Calculated properties

formula  case  functional  remark  result
gaseous Co(C2Me2)(CO)2(NO)  name: (2-butyne)dicarbonyl(nitrosyl)cobalt  PBE0-D3(BJ)//ωB97X-D3(BJ)  not checked against measurements; the double hybrid and the other functionals disagree  EA_v 0.27 eV; vertical photodetachment energy of the anion 1.52 eV
gaseous CoI(CO)3  name: tricarbonyliodocobalt  CCSD(T)//ωB97X-D3(BJ)  not checked against measurements; a ground state's spin is unsure; spin-contaminated; probably a little low, as the bonds to iodine come out too short  EA_v 1.60 eV
gaseous Cr(CO)4  name: tetracarbonylchromium  CCSD(T)//ωB97X-D3(BJ)  not checked against measurements  EA_v 1.53 eV; vertical photodetachment energy of the anion 1.97 eV